compound & symmetry & functional & result \\
\hline
Zr-Sc-Ru compound ZrScRu$_2$ & No. 123 & PBEsol & density of states within about 0.4 eV of the Fermi level 0.502 states/eV per atom; shear modulus (Hill average) 81.40 GPa; Young's modulus (Hill average) 212.5 GPa; highest zone-centre vibration of the computed cell 267.1 cm⁻¹; energy of mixing from ZrRu and ScRu in the Pm-3m structure -57.86 meV/atom; Poisson's ratio (Hill average) 0.305 \\
Ta-Al compound TaAl$_5$ & No. 182 & PBEsol & density of states within about 0.4 eV of the Fermi level 0.526 states/eV per atom; shear modulus (Hill average) 67.87 GPa; Young's modulus (Hill average) 170.2 GPa; elastic constant C11 185.8 GPa; elastic constant C12 64.88 GPa; elastic constant C13 80.22 GPa \\